DFT results

Calculations on Al4AsPSb2 in No. 115 with SCAN+rVV10 yield a calculated energy gap of 0.90 eV.

Calculations on CaGeHfO5 in No. 15 with DFT-PBEsol yield a formation energy per atom of -2.82 eV atom⁻¹.

With MACE-MPA-0 (machine-learned potential), we obtain for NbO4Sr2 in No. 139 (ε_[110] = -1%, uniaxial) an E_strained − E_unstrained of 0.519 meV/atom and an axial stress under uniaxial loading (tensile positive) of -1.106 GPa.

Calculations on BaAu2Ga2 in I4/mmm (+2.25% uniaxial strain along [001], other dimensions held) with PET-OMat-S (machine-learned potential) (remark: without LO-TO splitting) yield a highest-frequency Γ mode without LO–TO splitting of 143 cm⁻¹.

With DFT-PBEsol, we obtain for BaCu2Si2Sr in No. 164 (at the lattice parameters of BaCaCu2Si2) a density of states within about 0.2 eV of the Fermi energy of 0.701 states/eV per atom, an unscreened plasma energy averaged over polarisation directions of 4.729 eV, an ab-plane unscreened plasma frequency of 5.597 eV, an unscreened plasma frequency along c of 2.107 eV, a ρ × λ (directional average) of 11.92 10⁻¹⁶ Ω m² and a ρ_0λ within the basal plane of 8.848 10⁻¹⁶ Ω m².

Calculations on ZrTi2Al2 in P4/mbm with DFT-HSE06 yield a density of states within about 0.2 eV of the Fermi energy of 0.813 states/eV per atom.

Calculations on Pt5S3Se5Te2 in No. 156 (P = 6 GPa) with optB88-vdW yield a mean atomic volume of 19.9 Å3/atom.

With PET-MAD-S 1.6 (machine-learned potential), we obtain for B4N3P in No. 8 a lowest zone-centre optic mode frequency (negative when imaginary) of 350.2 cm⁻¹.